Computed values

Task: estimate the r²SCAN with HSE06 band edges result for a Pt$_3$Si contact on 3C-SiC (110) (remark: this method failed its lab check).
Answer: Schottky barrier to the conduction band 0.56 eV and Schottky barrier to the valence band 1.67 eV